First-principles data

[HSE06 hybrid DFT] Mg4Zn4S3O2SeTe2 in Pmm2 (remark: doubtful: it includes the strain energy of another functional's geometry): E_mix (ref. Zn8S3O2SeTe2 and Mg8S3O2SeTe2, both Pmm2) = 8.091 meV atom⁻¹